Ti4TaCu5 (P4/mmm) was studied in r2SCAN, where its density of states N(E) averaged over approximately E_F ± 0.2 eV equals 1.105 states/eV per atom.

Within SCAN+rVV10, Ga2TeSe4 (I4/m) (uniaxial strain ε = +1% along [001]) is found to have a calculated E_gap of 1.63 eV.

Within r2SCAN, Cr3W3Ge2 (R32) is found to have a density of states N(E) averaged over approximately E_F ± 0.2 eV of 0.619 states/eV per atom.

Within PET-OMat-S (machine-learned potential), Hf6ZnAl5 (Cmmm) is found to have a bulk elastic modulus of 102 GPa.